Relaxed structures from a DFT study of these cases:
- a bilayer of BiTeCl (Te-Bi-Cl from the bottom) on BiTeCl (Cl-Bi-Te from the bottom) in AcB CaB stacking; sites lettered from the bottom, anions in capitals
- a bilayer of BiTeCl (Te-Bi-Cl from the bottom) on BiTeCl (Cl-Bi-Te from the bottom) midway between AcB CaB and AcB AbC stacking; sites lettered from the bottom, anions in capitals
- a bilayer of BiTeCl (Te-Bi-Cl from the bottom) on BiTeCl (Cl-Bi-Te from the bottom) in AcB BcA stacking; sites lettered from the bottom, anions in capitals
- a bilayer of BiTeCl (Te-Bi-Cl from the bottom) on BiTeCl (Cl-Bi-Te from the bottom) sliding from AcB CaB to AcB AbC stacking; sites lettered from the bottom, anions in capitals
- a bilayer of BiTeCl (Te-Bi-Cl from the bottom) on BiTeCl (Cl-Bi-Te from the bottom) with its upper layer shifted 1/6 of the cell's long diagonal from AcB BcA stacking; sites lettered from the bottom, anions in capitals
- a bilayer of BiTeCl (Te-Bi-Cl from the bottom) on BiTeCl (Cl-Bi-Te from the bottom) with its upper layer shifted 5/12 of the cell's long diagonal from AcB BcA stacking; sites lettered from the bottom, anions in capitals

They can include metastable forms, forms that only their symmetry keeps from distorting, and reference structures, such as a clean host or a free molecule. Many lattices were held, and may come from another functional.

A free-standing sheet (2 Bi, 2 Cl and 2 Te atoms), relaxed in r2SCAN+rVV10:
6
Lattice="3.6778 -2.1234 0 3.6778 2.1234 0 0 0 24" pbc="T T F"
Cl 4.904 0 6.539
Bi 2.452 0 8.157
Te 0 0 9.929
Te 0 0 14.071
Bi 2.452 0 15.843
Cl 4.904 0 17.461

A free-standing sheet (2 Bi, 2 Cl and 2 Te atoms), relaxed in r2SCAN+rVV10 with the layers' lateral shift held:
6
Lattice="3.6778 -2.1234 0 3.6778 2.1234 0 0 0 24" pbc="T T F"
Cl 4.904 0 6.702
Bi 2.456 0 8.321
Te 7.351 0 10.093
Te 1.23 0 13.907
Bi 3.671 0 15.679
Cl 6.132 0 17.297

A free-standing sheet (2 Bi, 2 Cl and 2 Te atoms), relaxed in r2SCAN+rVV10:
6
Lattice="3.6778 -2.1234 0 3.6778 2.1234 0 0 0 24" pbc="T T F"
Cl 4.904 0 6.947
Bi 2.452 0 8.568
Te 0 0 10.341
Te 2.452 0 13.66
Bi 4.904 0 15.432
Cl 0 0 17.051

A free-standing sheet (2 Bi, 2 Cl and 2 Te atoms), relaxed in r2SCAN+rVV10 with the layers' lateral shift held:
6
Lattice="3.6778 -2.1234 0 3.6778 2.1234 0 0 0 24" pbc="T T F"
Cl 4.9 0 6.905
Bi 2.453 0 8.525
Te 0.002 0 10.297
Te 3.063 0 13.703
Bi 5.522 0 15.476
Cl 0.61 0 17.094

A free-standing sheet (2 Bi, 2 Cl and 2 Te atoms), relaxed in r2SCAN+rVV10 with the layers' lateral shift held:
6
Lattice="3.6778 -2.1234 0 3.6778 2.1234 0 0 0 24" pbc="T T F"
Cl 4.9 0 6.872
Bi 2.456 0 8.492
Te 0 0 10.264
Te 3.678 0 13.736
Bi 6.134 0 15.508
Cl 1.222 0 17.128

A free-standing sheet (2 Bi, 2 Cl and 2 Te atoms), relaxed in rev-vdW-DF2:
6
Lattice="3.6807 -2.125 0 3.6807 2.125 0 0 0 25" pbc="T T F"
Cl 4.908 0 7.065
Bi 2.454 0 8.696
Te 0 0 10.491
Te 0 0 14.509
Bi 2.454 0 16.304
Cl 4.908 0 17.935

A free-standing sheet (2 Bi, 2 Cl and 2 Te atoms), relaxed in rev-vdW-DF2 with the layers' lateral shift held:
6
Lattice="3.6807 -2.125 0 3.6807 2.125 0 0 0 25" pbc="T T F"
Cl 4.908 0 7.225
Bi 2.458 0 8.856
Te 7.357 0 10.652
Te 1.231 0 14.349
Bi 3.674 0 16.144
Cl 6.137 0 17.774

A free-standing sheet (2 Bi, 2 Cl and 2 Te atoms), relaxed in rev-vdW-DF2:
6
Lattice="3.6807 -2.125 0 3.6807 2.125 0 0 0 25" pbc="T T F"
Cl 4.908 0 7.486
Bi 2.454 0 9.119
Te 0 0 10.917
Te 2.454 0 14.085
Bi 4.908 0 15.88
Cl 0 0 17.512

A free-standing sheet (2 Bi, 2 Cl and 2 Te atoms), relaxed in rev-vdW-DF2 with the layers' lateral shift held:
6
Lattice="3.6807 -2.125 0 3.6807 2.125 0 0 0 25" pbc="T T F"
Cl 4.904 0 7.443
Bi 2.455 0 9.075
Te 0.002 0 10.872
Te 3.065 0 14.129
Bi 5.528 0 15.925
Cl 0.609 0 17.556

A free-standing sheet (2 Bi, 2 Cl and 2 Te atoms), relaxed in rev-vdW-DF2 with the layers' lateral shift held:
6
Lattice="3.6807 -2.125 0 3.6807 2.125 0 0 0 25" pbc="T T F"
Cl 4.903 0 7.409
Bi 2.458 0 9.041
Te 0 0 10.837
Te 3.681 0 14.163
Bi 6.139 0 15.959
Cl 1.222 0 17.591

A free-standing sheet (2 Bi, 2 Cl and 2 Te atoms), relaxed in optB86b-vdW:
6
Lattice="3.6683 -2.1179 0 3.6683 2.1179 0 0 0 25" pbc="T T F"
Cl 4.891 0 7.062
Bi 2.446 0 8.698
Te 0 0 10.496
Te 0 0 14.504
Bi 2.446 0 16.302
Cl 4.891 0 17.938

A free-standing sheet (2 Bi, 2 Cl and 2 Te atoms), relaxed in optB86b-vdW with the layers' lateral shift held:
6
Lattice="3.6683 -2.1179 0 3.6683 2.1179 0 0 0 25" pbc="T T F"
Cl 4.891 0 7.221
Bi 2.45 0 8.857
Te 7.332 0 10.656
Te 1.227 0 14.344
Bi 3.661 0 16.143
Cl 6.116 0 17.779

A free-standing sheet (2 Bi, 2 Cl and 2 Te atoms), relaxed in optB86b-vdW:
6
Lattice="3.6683 -2.1179 0 3.6683 2.1179 0 0 0 25" pbc="T T F"
Cl 4.891 0 7.479
Bi 2.446 0 9.117
Te 0 0 10.917
Te 2.446 0 14.084
Bi 4.891 0 15.883
Cl 0 0 17.52

A free-standing sheet (2 Bi, 2 Cl and 2 Te atoms), relaxed in optB86b-vdW with the layers' lateral shift held:
6
Lattice="3.6683 -2.1179 0 3.6683 2.1179 0 0 0 25" pbc="T T F"
Cl 4.887 0 7.437
Bi 2.447 0 9.074
Te 0.002 0 10.874
Te 3.055 0 14.127
Bi 5.508 0 15.926
Cl 0.608 0 17.563

A free-standing sheet (2 Bi, 2 Cl and 2 Te atoms), relaxed in optB86b-vdW with the layers' lateral shift held:
6
Lattice="3.6683 -2.1179 0 3.6683 2.1179 0 0 0 25" pbc="T T F"
Cl 4.886 0 7.402
Bi 2.451 0 9.038
Te 0 0 10.838
Te 3.668 0 14.162
Bi 6.119 0 15.962
Cl 1.218 0 17.598

A free-standing sheet (2 Bi, 2 Cl and 2 Te atoms), relaxed in LDA:
6
Lattice="3.6227 -2.0915 0 3.6227 2.0915 0 0 0 24" pbc="T T F"
Cl 4.83 0 6.691
Bi 2.415 0 8.275
Te 0 0 10.051
Te 0 0 13.949
Bi 2.415 0 15.725
Cl 4.83 0 17.309

A free-standing sheet (2 Bi, 2 Cl and 2 Te atoms), relaxed in LDA with the layers' lateral shift held:
6
Lattice="3.6227 -2.0915 0 3.6227 2.0915 0 0 0 24" pbc="T T F"
Cl 4.829 0 6.857
Bi 2.42 0 8.441
Te 7.242 0 10.219
Te 1.211 0 13.782
Bi 3.616 0 15.559
Cl 6.042 0 17.143

A free-standing sheet (2 Bi, 2 Cl and 2 Te atoms), relaxed in LDA:
6
Lattice="3.6227 -2.0915 0 3.6227 2.0915 0 0 0 24" pbc="T T F"
Cl 4.83 0 7.139
Bi 2.415 0 8.727
Te 0 0 10.508
Te 2.415 0 13.493
Bi 4.83 0 15.273
Cl 0 0 16.86

A free-standing sheet (2 Bi, 2 Cl and 2 Te atoms), relaxed in LDA with the layers' lateral shift held:
6
Lattice="3.6227 -2.0915 0 3.6227 2.0915 0 0 0 24" pbc="T T F"
Cl 4.826 0 7.091
Bi 2.417 0 8.678
Te 0.002 0 10.459
Te 3.017 0 13.542
Bi 5.442 0 15.322
Cl 0.598 0 16.908

A free-standing sheet (2 Bi, 2 Cl and 2 Te atoms), relaxed in LDA with the layers' lateral shift held:
6
Lattice="3.6227 -2.0915 0 3.6227 2.0915 0 0 0 24" pbc="T T F"
Cl 4.824 0 7.057
Bi 2.421 0 8.643
Te 0 0 10.423
Te 3.623 0 13.577
Bi 6.044 0 15.357
Cl 1.201 0 16.943

A free-standing sheet (2 Bi, 2 Cl and 2 Te atoms), relaxed in r2SCAN+rVV10 with the layers' lateral shift held:
6
Lattice="3.6778 -2.1234 0 3.6778 2.1234 0 0 0 24" pbc="T T F"
Cl 4.9 0 6.797
Bi 2.456 -0.005 8.415
Te 3.678 -2.118 10.188
Te 3.678 0.526 13.812
Bi 6.133 0.536 15.585
Cl 1.222 0.531 17.203
